[HSE06] NiSi64 (P-43m), (111) surface, ending in 16 Si over 16 Si and Ni, from the bulk band edges: electron affinity χ = 4.16 eV
[r²SCAN] SrMgAsF(102) surface (P4/nmm, No. 129), terminated by MgF over As, from the bulk band edges: electron affinity χ = 2.17 eV
[r²SCAN] Mg₃Nb₂O₈(001) surface (Cmce, No. 64), terminated by half a layer of Mg₂O₂ over O, Nb, MgO₄, Nb, O and Mg₂O₂, from the bulk band edges: electron affinity χ = 1.76 eV
[HSE06] ordered In₀.₈₇₅Al₀.₁₂₅Sb(100) surface (F-43m, No. 216), terminated by half a layer of In over 4 Sb, from the bulk band edges: electron affinity χ = 4.03 eV
[HSE06] SbSiTe₃(10-17) surface (R-3, No. 148), terminated by Te over Te (out of SiTe), Si (out of SiTe), Sb, Te and Te, from the bulk band edges: electron affinity χ = 3.99 eV
[HSE06] Mg4TeSe2S (P-4m2), (100) surface, ending in Mg2TeS over Mg2Se2, from the bulk band edges: electron affinity χ = 3.31 eV
[HSE06] Ca2ZnCrN4 (Pmn21), (110) surface, ending in Zn over N, from the bulk band edges: electron affinity χ = 2.04 eV
[r²SCAN] La₇GdO₁₂(101) surface (I2₁2₁2₁, No. 24), terminated by O over La₃O₃, from the bulk band edges: electron affinity χ = 0.49 eV